Computed values

cubic RhZrMg2 (space group F-43m), Sn atom occupying a Mg lattice site (next to 4 Mg and 4 Zr), 1 out of 16; LDA (VWN); average DOS within approximately ±0.4 eV of the Fermi level 0.764 states/eV per atom